Computed values

Q: What does rev-vdW-DF2 give for Ru(CH3)Cl(CO)3(ads) on RuAl(110) with Al/Ru termination?
A: The r_max(Ru–C), adsorbate-internal bonds is 2.52 Å, the r_max(C–O), adsorbate-internal bonds is 1.24 Å, the intra-adsorbate Ru–O bond length is 2.28 Å and the intra-adsorbate Ru–Cl bond length is 2.61 Å.